Computed values

amorphous WO3 with 4.1 OH per nm² (a model of tungsten's native oxide) versus amorphous SiO2 with 4.1 OH per nm², initial uptake of MoO2Br2 with no inhibitor, precursor at 10 Pa | transition-state theory on HSE06-D3(BJ)//r2SCAN+rVV10 (no better than guessing on published processes) (remark: r2SCAN+rVV10 missed its lab check on sticking probabilities; first steps on ideal surfaces, not a film's selectivity; one patch of a glass that a learned potential made; the limits are for a further step that takes 1 s or no time; the slab has a lower form; this approach missed its lab check on selectivity) | lower limit of log10 of the uptake rate on oxidised W over that on SiO2 (250 °C): -0.7 | lower limit of log10 of the uptake rate on oxidised W over that on SiO2 (400 °C): -0.5 | lower limit of log10 of the uptake rate on oxidised W over that on SiO2 (550 °C): -0.4 | upper limit of log10 of the uptake rate on oxidised W over that on SiO2 (250 °C): 3.5 | upper limit of log10 of the uptake rate on oxidised W over that on SiO2 (400 °C): 2.7 | upper limit of log10 of the uptake rate on oxidised W over that on SiO2 (550 °C): 2.3